r²SCAN+rVV10 run on KAcS2 [R-3m] finished: average atomic basin volume of potassium from Bader analysis = 21.8 Å^3, average atomic basin volume of actinium from Bader analysis = 25.2 Å^3, average atomic basin volume of sulfur from Bader analysis = 37.9 Å^3
r²SCAN+rVV10 run on Rb2ZrTiS5 [Cmc21] finished: average atomic basin volume of rubidium from Bader analysis = 26.9 Å^3, average atomic basin volume of zirconium from Bader analysis = 13.3 Å^3, average atomic basin volume of titanium from Bader analysis = 10.3 Å^3, average atomic basin volume of sulfur from Bader analysis = 34.2 Å^3
DFT (r2SCAN) run on Y4NiAl3 [P4/mmm] finished: average atomic basin volume of yttrium from Bader analysis = 17.1 Å^3, average atomic basin volume of nickel from Bader analysis = 24.4 Å^3, average atomic basin volume of aluminum from Bader analysis = 28.6 Å^3
DFT (r2SCAN) run on YMg4 [I4/m] finished: average atomic basin volume of yttrium from Bader analysis = 24.8 Å^3, average atomic basin volume of magnesium from Bader analysis = 24.6 Å^3
DFT (r2SCAN) run on Ba8Cr3N8 [C2/m] finished: average atomic basin volume of barium from Bader analysis = 28.0 Å^3, average atomic basin volume of chromium from Bader analysis = 20.3 Å^3, average atomic basin volume of nitrogen from Bader analysis = 18.6 Å^3
r²SCAN+rVV10 run on Cs3SbSe3 [P213] finished: average atomic basin volume of cesium from Bader analysis = 40.4 Å^3, average atomic basin volume of antimony from Bader analysis = 36.8 Å^3, average atomic basin volume of selenium from Bader analysis = 44.4 Å^3
DFT (r2SCAN) run on Ni4Pd2Pt [Cmmm] finished: average atomic basin volume of nickel from Bader analysis = 10.5 Å^3, average atomic basin volume of palladium from Bader analysis = 15.8 Å^3, average atomic basin volume of platinum from Bader analysis = 16.1 Å^3
r²SCAN+rVV10 run on LiBiSnCl6 [P-31c] finished: average atomic basin volume of lithium from Bader analysis = 3.7 Å^3, average atomic basin volume of bismuth from Bader analysis = 20.3 Å^3, average atomic basin volume of tin from Bader analysis = 22.4 Å^3, average atomic basin volume of chlorine from Bader analysis = 31.9 Å^3
DFT (r2SCAN) run on Sr3Pt2Cu4 [C2/m] finished: average atomic basin volume of strontium from Bader analysis = 18.8 Å^3, average atomic basin volume of platinum from Bader analysis = 30.6 Å^3, average atomic basin volume of copper from Bader analysis = 20.5 Å^3
DFT (r2SCAN) run on ZrTi3 [Pmmn] finished: average atomic basin volume of zirconium from Bader analysis = 21.4 Å^3, average atomic basin volume of titanium from Bader analysis = 18.0 Å^3
r²SCAN+rVV10 run on La4ScSb5 [I4/mmm] finished: average atomic basin volume of lanthanum from Bader analysis = 24.0 Å^3, average atomic basin volume of scandium from Bader analysis = 14.3 Å^3, average atomic basin volume of antimony from Bader analysis = 44.2 Å^3
r²SCAN+rVV10 run on BaLaAgTe2Se [Cmcm] finished: average atomic basin volume of silver from Bader analysis = 22.4 Å^3, average atomic basin volume of barium from Bader analysis = 28.2 Å^3, average atomic basin volume of lanthanum from Bader analysis = 22.4 Å^3, average atomic basin volume of tellurium from Bader analysis = 43.0 Å^3, average atomic basin volume of selenium from Bader analysis = 32.2 Å^3